DFT results

Formula	System	Theory	Remark	Free-surface segregation energy from a substitutional site in bulk Al3Sc (negative if bound) (solute on the Al3Sc fracture surface) [eV]
Ti substituting for Al at the coincidence interface of Al3Sc(111) with Ta-terminated WC-type TaN(0001)	one solute atom per 0.87 nm², matched at 1:4 surface cells, rotated by 0°, TaN strained by -1.6% and -1.6%	DFT (r2SCAN)	not checked against measurements; an idealized interface, with no sites tried inside the TaN; the host has moments that may be an artifact; the conductor would break within itself first	0.00